First-principles data

Crystal & Case & Theory & Remark & Result \\
\hline
atomistic model 3 of SiO$_2$ on the basal planes of 4H-SiC & Si atom (bonded to 1 H at 1.79 Å and 4 C at 1.89 to 1.93 Å; bonded to the added H; 6.4 Å into the 4H-SiC from the interface at the C face (000-1) of 4H-SiC) at interstitial H (charge -1; 7.0 Å into the 4H-SiC from the interface at the C face (000-1) of 4H-SiC) in a stack & PBEsol ΔSCF on HSE06 geometries & atoms' shifts narrowly missed their lab check; one small model of the interface; the frozen core made Si's shifts 12% too large in test molecules & shift in the silicon 2p core-electron binding energy from its mean inside the pristine 4H-SiC -0.53 eV; Si 2p initial-state shift with respect to the average binding energy in the interior of the 4H-SiC without the defect -0.47 eV; Si 2p binding energy shift due to final-state effects, relative to the average inside the 4H-SiC with the defect absent -0.06 eV \\
SiO$_2$ on Si(001) under 1.5% biaxial tensile strain & Si atom (bonded to 4 O at 1.62 to 1.64 Å; 5.4 Å from the defect's centre; 4.0 Å into the amorphous SiO2 from the other interface) at interstitial H (charge +1; 4.7 Å into the amorphous SiO2 from the interface) in a stack & PBEsol ΔSCF on HSE06 geometries & atoms' shifts narrowly missed their lab check; one small model of the interface; the frozen core made Si's shifts 12% too large in test molecules & XPS binding-energy shift of Si 2p from the same atom's defect-free value 0.48 eV; initial-state component of the Si 2p CLS vs. the same atom in the defect-free cell 0.49 eV; final-state contribution to the Si 2p core-level shift relative to the same atom without the defect -0.01 eV \\